Task: estimate the PET-OMat-S (machine-learned potential) result for the Au_Ag defect (3-fold site) in monoclinic Ag₃SiF₇ (No. 8) (1 out of 9).
Answer: energy of substitution 1.08 eV

Q: What does DFT (PBEsol) give for the Bi_P defect (site 3 of 5) in orthorhombic ordered NbAs₀.₁₂₅P₀.₈₇₅ (No. 38) (1 out of 14)?
A: The energy of substitution is 3.81 eV.

Q: What does DFT (PBEsol) give for Cu substituting for Ca in CaSnO3 (R-3) (1 in 8)?
A: The energy of substitution is 6.61 eV.

Q: What does PET-OMat-S (machine-learned potential) give for Se substituting for Sn in ilmenite-type ZnSnO3 (R-3) (1 in 8) (remark: doubtful: this method may have relaxed the cell to another structure than the given one)?
A: The energy of substitution is 3.81 eV.

Q: What does DFT (PBEsol) give for the C_N defect (next to 4 Sc and 2 Y) in monoclinic Y₂Sc₅AlN₈ (No. 12) (1 out of 16)?
A: The energy of substitution is 4.12 eV.

Task: estimate the SevenNet-0 (machine-learned potential) result for the O_C defect (site 3 of 3) in rhombohedral TaNb₅C₆ (No. 155) (1 out of 12).
Answer: energy of substitution -2.36 eV

Task: estimate the HSE06 hybrid DFT result for the Mn_Co defect in rhombohedral Nb₂Fe₃Co (No. 166) (1 out of 4).
Answer: energy of substitution 1.11 eV

Task: estimate the DFT (PBEsol) result for Au substituting for Cu in MgScCu2 (P4/mmm) (1 in 16).
Answer: energy of substitution -1.16 eV

Q: What does MACE-MPA-0 (machine-learned potential) give for Ta substituting for In in zinc-blende InSb (F-43m) (1 in 16)?
A: The energy of substitution is 2.35 eV.

Q: What does r2SCAN meta-GGA give for Nb substituting for Ti in B2 TiRu (Pm-3m) (1 in 16) (remark: doubtful)?
A: The energy of substitution is 1.01 eV.

Task: estimate the DFT-LDA result for the I_Te defect in NaCl-type NpTe (1 out of 16) (remark: doubtful: it includes the strain energy of another functional's geometry).
Answer: energy of substitution 0.42 eV

Task: estimate the SevenNet-l3i5+D3(BJ) (machine-learned potential) result for the I_Se defect (site 5 of 8) in trigonal ordered Ga₀.₇₅Al₀.₂₅Se (No. 156) (1 out of 24).
Answer: energy of substitution 0.20 eV